Calculated properties

formula, space group, case, functional, remark, theoretical smallest direct gap [eV], measured
rhombohedral RbAlIn₂I₆, R3, -, DFT-HSE06, -, 2.654, -
orthorhombic magnesium orthogermanate, Imma, on the lattice of Mg2SiO4, GW (G₀W₀@PBEsol), -, 6.198, "Mg2GeO4 (spinel, Fd-3m): optical gap 5.1 eV (film, spectroscopic ellipsometry)"
rhombohedral BeHgZn₂S₄, R3m, -1.5% uniaxial strain along [1-100], DFT-r2SCAN, -, 1.362, -
rhombohedral InAlPAs, R3m, -, DFT-HSE06, -, 2.046, -
tetragonal ordered Sc₀.₅Al₀.₅N, I4₁/amd, "+1.5% biaxial strain in the (001) plane, other dimensions held", PBE0, -, 2.863, -
Pb2MgSnTe4, R3m, -, DFT-HSE06, -, 0.947, -
tetragonal Rb₂SrMgBi₂, P4̄m2, on the lattice of Cs2SrMgBi2, PBE0, -, 1.434, -
monoclinic Zn₅Se₃STe, Cm, "+2% biaxial strain in the (001) plane, other dimensions held", DFT-HSE06, -, 1.899, -
rhombohedral KSr₂InBr₆, R3, -, B1WC, -, 4.489, -
orthorhombic MgZn₄SeTe₄, Imm2, "+2.4% uniaxial strain along [001], other dimensions held", M06-SX, -, 2.232, -
HfNF, R-3m, -, HISS+SOC, -, 4.192, -
monoclinic BiSb₃STe₅, Pm, +1.2% uniaxial strain along [001], HISS+SOC, doubtful: the gap is so narrow that the bands may be crossed or inverted, 0.138, -
orthorhombic ordered Ga₀.₅Al₀.₅N, Pmmn, -2% biaxial strain in the (100) plane, MN12-SX, -, 4.234, -
tetragonal Au₂AlBSe₄, I4̄, -, AM05, -, 0.484, -
tetragonal Ga₆P₃As₂Sb, P4̄m2, -, DFT-HSE06, -, 1.392, -
monoclinic MgCd₂ZnSe₄, Pm, -, DFT-HSE06, -, 2.085, -